[r2SCAN+rVV10//rev-vdW-DF2] the reaction Mo(CO)2(NO)* → Mo(CO)2* + NO* on Mo(111) (remark: the same calculation in rev-vdW-DF2 missed its lab check): activation energy (Ea) relative to the adsorbed reactant state = 0.45 eV
[r2SCAN+rVV10] hydroxylated bixbyite In2O3(111), with 3.4 bridging OH per nm², after adsorbing 3.4 HCl per nm², 1.78 nm² cell (remark: a rebuilt layer, which a real surface needn't reach; from a provisional projection): arithmetic mean of the Cl-In ICOHP over added Cl atoms bonded to 1 In = -4.19 eV, mean chlorine–indium bond order (ICOBI) for added chlorine bound to 1 In = 0.56
[DFT-r2SCAN] amorphous InGaZnO4 of low density (5.53 g/cm³), 12 non-hydroxyl O atoms (those within 4 Å of the defect) at interstitial H (charge +1; as a hydroxyl; nearest metals Zn at 2.5 Å, In at 2.6 Å, In at 2.6 Å, In at 2.7 Å and Ga at 2.9 Å) (remark: not checked against measurements; a learned potential made the glass; without the cell's charged background, about 0.2 eV higher per unit of positive charge): mean initial-state chemical shift in O 1s binding energy with respect to the same sites in the defect-free host = 0.13 eV
[rev-vdW-DF2] surface reaction H₂(ad) → 2 H(ad) on Ru(101̄5) with coadsorbed cyclopentadienyl at 2.4 nm⁻², supercell area of 1.69 nm² (remark: this method missed its lab check on clean surfaces' barriers; the search may have missed a lower arrangement of the layer): activation energy (Ea) relative to the adsorbed reactant state = 0.01 eV, reverse activation barrier from the separately adsorbed products = 0.66 eV, saddle-point energy with respect to the gaseous reactant = -0.53 eV
[DFT-r2SCAN] amorphous indium gallium zinc oxide with an atomic ratio of In:Ga:Zn = 2:1:2, O atom (bonded to 1 In, 1 Ga and 1 Zn; 3.58 Å from the defect) at an O vacancy holding two H (charge +2; as one H on metal and a hydroxyl; the missing O was bonded to 2 In and 2 Zn; nearest metals In at 2.2 Å, In at 2.6 Å, Zn at 2.7 Å, Zn at 3.0 Å and In at 3.8 Å) (remark: such values missed their lab check; a learned potential made the glass; the structure isn't a minimum in HSE06): ¹⁷O quadrupolar coupling constant C_Q = 4.80 MHz, asymmetry parameter of the nuclear quadrupole interaction = 0.48
[transition-state theory on r2SCAN+rVV10] a-SiO₂ (4.1 OH/nm²), reaction O-H* + Hf(OtBu)4 → O-Hf(OtBu)3* + tBuOH (Hf(OtBu)4 = tetrakis(tert-butoxo)hafnium) at a full inhibitor layer of butylphosphonic acid (bound by BuPO3H2 + OH* → PC4H10O3* + H2O; 3.4 per nm²), less one molecule per cell,, in-plane cell area 1.45 nm², pressure of the gas 10 Pa (remark: not checked against measurements; from a constrained structure, not a true saddle; one patch of a glass that a learned potential made; the slab has a lower form; with estimated vibrations): log10 of the first-order pre-exponential factor for reaction of the adsorbed species in s⁻¹ at 250 °C = 13.1, log10 k_fwd (k_fwd in s⁻¹, adsorbed reactant) at 250 °C = -5.1
[r2SCAN+rVV10] wurtzite AlN with 8.33% La on the cation sublattice, (0001) layer biaxially strained by -2%, one Al₄₄La₄N₄₈ quasirandom cell, no configurational averaging (remark: not checked against measurements): ε11^S (static, ⊥ c) = 9.17, static dielectric constant parallel to c at constant strain, ε∥^S = 11.02
[DD-r2SCAN] monoclinic hafnium oxide, Ni_{Hf}, spin magnetic moments of 1 and 2 μB in charge states +1 and 0, respectively (remark: the same atoms are lower as another defect; the spin is unsure; such values missed their lab check): vertical emission energy for radiative capture of an electron by the defect in charge state +1 = 4.50 eV